Calculated properties

## Br6STl2 (No. 225)
PBEsol results
bulk elastic modulus: 21 GPa

## AuCaGe2Li (No. 119)
r2SCAN+rVV10 results
enthalpy of formation: -0.58 eV/atom

## ZrCuSiAs-type CeCuOSe (P4/nmm), on the lattice of CeCuOTe
BEEF-vdW results
electronic DOS in a window of about ±0.2 eV centered on the Fermi energy: 1.807 states/eV per atom
electron spin polarization in an energy window around EF: 100 %
maximum local spin moment: 0.997 Bohr magnetons

## AgCuIn2SSeTe2 (No. 1)
HSE06 results
atomic volume: 28.4 A^3/atom

## CuGaV2 (No. 123)
PET-OMat-S (machine-learned potential) results
elastic stiffness coefficient c44: 111.7 GPa
VRH Poisson's ratio: 0.309

## ordered LiSn0.5Ge0.5Se1.5S0.5 (No. 8)
r²SCAN results
calculated minimum direct band gap: 1.945 eV

## AlCrNiTi (No. 216), -1.2% [001] uniaxial strain
AM05 results
electronic DOS in a window of about ±0.2 eV centered on the Fermi energy: 1.465 states/eV per atom
average vF: 1.245 10⁵ m/s
electron spin polarization in an energy window around EF: -77.48 %
maximum local spin moment: 1.003 Bohr magnetons
strain energy Es: 0.645 meV/atom
σ (uniaxial, tension positive): -1.419 GPa

## LaMg3Sc2 (No. 123)
HSE06 results
atomic volume: 25.9 A^3/atom